DFT results

Within r2SCAN+rVV10, Co2Au2Se5 [P2/m] (remark: the magnetic order is undecided) is found to have a maximum magnetic moment on an individual atom of 0.47 μ_B, a saturation magnetisation μ_0M_s of 0.03 T, a modulus of the electron spin polarization P(EF) of 65 % and a lowest energy among non-FM spin configurations, referenced to FM of 3 meV per magnetic atom.

monoclinic Co2GeTe5 [P2/m] was studied in r2SCAN+rVV10 (remark: the magnetic order is undecided), where its maximum magnetic moment on an individual atom equals 1.06 μ_B, its saturation magnetisation μ_0M_s equals 0.04 T, its modulus of the electron spin polarization P(EF) equals 31 % and its lowest energy among non-FM spin configurations, referenced to FM equals 0.0 meV per magnetic atom.